HSE06 on r²SCAN geometries gives a Ga atom (bonded to 4 O at 1.79 to 1.88 Å) in a-InGaZnO (In:Ga:Zn = 1:2:1) (quenched sample no. 5, free of defects) (remark: such values missed their lab check; a learned potential made the glass) a C_Q (e²qQ/h) of ⁷¹Ga of -22.0 MHz.
r2SCAN gives a Ga atom (bonded to 4 O; 3.46 Å from the defect) at an O vacancy with one H 3.0 Å away (charge -1; as H on metal; the missing O was bonded to 3 Ga; the metals nearest to the vacant site are Ga at 1.5 Å, Ga at 1.8 Å, Ga at 2.3 Å, Ga at 3.2 Å and Ga at 3.5 Å) in amorphous Ga2O3 (remark: such values missed their lab check; a learned potential made the glass; metals trap two of the electrons) a C_Q (e²qQ/h) of ⁷¹Ga of 19.7 MHz and an asymmetry parameter of the nuclear quadrupole interaction of 0.65.
r2SCAN gives a Ga atom (bonded to 5 O; 3.99 Å from the defect) at an O vacancy (charge 0; the missing O was bonded to 3 In and 1 Ga; nearest metals In at 2.0 Å, In at 2.1 Å, In at 2.1 Å, Ga at 2.3 Å and Ga at 4.0 Å) in amorphous ternary oxide containing indium and gallium in a mole ratio of 2 to 1 (remark: such values missed their lab check; a learned potential made the glass; it may ionize in a larger cell) a C_Q (e²qQ/h) of ⁷¹Ga of -12.1 MHz and an asymmetry parameter of the nuclear quadrupole interaction of 0.84.
r2SCAN predicts that a Ga atom (bonded to 4 O; to 5 O without the defect; 3.74 Å from the defect) at an O vacancy holding one H (charge +1; as H on metal; the missing O was bonded to 3 Ga; nearest metals Ga at 1.8 Å, Ga at 2.3 Å, Ga at 3.1 Å, Zn at 3.1 Å and Ga at 3.5 Å) in amorphous Ga-Zn oxide (Ga:Zn = 5:1) (remark: such values missed their lab check; a learned potential made the glass) has a C_Q (e²qQ/h) of ⁷¹Ga of 22.8 MHz and an asymmetry parameter of the nuclear quadrupole interaction of 0.75.